First-principles data

r²SCAN predicts that BeMgP4Si2 (No. 82) has a largest principal effective mass of holes of 0.66 m_0, an energy separation to the next band at the valence band maximum of 0.00 eV, a closest approach in energy of the top valence band to the next lower band around the VBM of 0.00 eV and an absolute VBM offset between spin channels of 0.00 eV.

r²SCAN predicts that Bi15O24Y (No. 6) has a largest principal effective mass of holes of 5.62 m_0.

r2SCAN+rVV10 gives CdZn2Te2S (Cmc21) a largest principal effective mass of holes of 1.51 m_0, an energy separation to the next band at the valence band maximum of 0.05 eV, a closest approach in energy of the top valence band to the next lower band around the VBM of 0.02 eV and an absolute VBM offset between spin channels of 0.00 eV.

r2SCAN+U predicts that BiCo8F4O16P3 (No. 1) (remark: or more) has a largest principal effective mass of holes of 50 m_0.

r²SCAN predicts that AlSiTe (R-3m) has a largest principal effective mass of holes of 1.47 m_0, an energy separation to the next band at the valence band maximum of 0.84 eV, a closest approach in energy of the top valence band to the next lower band around the VBM of 0.74 eV and an absolute VBM offset between spin channels of 0.00 eV.

r2SCAN+rVV10 predicts that AlCaO4Sm (No. 107) (remark: or more) has a largest principal effective mass of holes of 50 m_0.

r²SCAN gives Ca12Bi7Ge12SbO48 (R-3) a largest principal effective mass of holes of 25.07 m_0, an energy separation to the next band at the valence band maximum of 0.53 eV, a closest approach in energy of the top valence band to the next lower band around the VBM of 0.53 eV and an absolute VBM offset between spin channels of 0.00 eV.

r²SCAN predicts that Ag8Al7Cd16S32Sb (No. 121) has a largest principal effective mass of holes of 4.30 m_0, an energy separation to the next band at the valence band maximum of 0.78 eV, a closest approach in energy of the top valence band to the next lower band around the VBM of 0.66 eV and an absolute VBM offset between spin channels of 0.00 eV.

r2SCAN+rVV10 gives tristrontium aluminate (No. 166) (remark: or more) a largest principal effective mass of holes of 50 m_0.

a calculation of effective masses (r2SCAN on HSE06's structure, without spin-orbit coupling) gives strontium dialuminate (No. 15) (remark: or more) a largest principal effective mass of holes of 50 m_0.

r²SCAN predicts that Al4GeC4 (P63mc) has a largest principal effective mass of holes of 18 m_0, an energy separation to the next band at the valence band maximum of 0.00 eV, a closest approach in energy of the top valence band to the next lower band around the VBM of 0.00 eV and an absolute VBM offset between spin channels of 0.00 eV.

r2SCAN+rVV10 gives Zn4Te3S (Pmm2) a largest principal effective mass of holes of 38.53 m_0, an energy separation to the next band at the valence band maximum of 0.61 eV, a closest approach in energy of the top valence band to the next lower band around the VBM of 0.15 eV and an absolute VBM offset between spin channels of 0.00 eV.

r2SCAN+rVV10 predicts that Li3BN2 (P42/mnm) (remark: or more) has a largest principal effective mass of holes of 50 m_0.

r²SCAN predicts that magnesium boronitride (No. 194) (remark: or more) has a largest principal effective mass of holes of 50 m_0.

r²SCAN gives Li5TaO5 (C2/m) a largest principal effective mass of holes of 10.49 m_0, an energy separation to the next band at the valence band maximum of 0.26 eV, a closest approach in energy of the top valence band to the next lower band around the VBM of 0.05 eV and an absolute VBM offset between spin channels of 0.00 eV.

r²SCAN predicts that chalcopyrite MgP2Sn has a largest principal effective mass of holes of 0.66 m_0, an energy separation to the next band at the valence band maximum of 0.09 eV, a closest approach in energy of the top valence band to the next lower band around the VBM of 0.01 eV and an absolute VBM offset between spin channels of 0.00 eV.